Calculated properties

rhombohedral InHf2N in #166 was studied in r²SCAN, where its volume equals 16.8 Å³/atom.
monoclinic Ga4La2Ba6O15 in #9 was studied in r2SCAN + SOC, where its valence spin splitting equals 0.00 meV and its conduction spin splitting equals 0.00 meV.
Within r²SCAN, tetragonal ZrKRb2OF5 in #107 is found to have an electrons per atom (filled shells, Rb 4p) of 6.0, a band centre from the valence band top (filled shells, Rb 4p) of -9.06 eV, an electrons per atom (filled shells, K 3p) of 6.0, a band centre from the valence band top (filled shells, K 3p) of -10.62 eV, an electrons per atom (filled shells, Zr 4d) of 1.7 and a band centre from the valence band top (filled shells, Zr 4d) of -2.81 eV.
NbPdPt in Cmcm was studied in r²SCAN, where its unscreened plasma energy of free electrons equals 5.43 eV, its least unscreened plasma energy over polarisations equals 3.86 eV, its lowest plasmon equals 11.85 eV, its sunlight absorbed by an opaque piece equals 40 %, its daylight through a 10 nm film equals 20 % and its width of hyperbolic range equals 0.00 eV.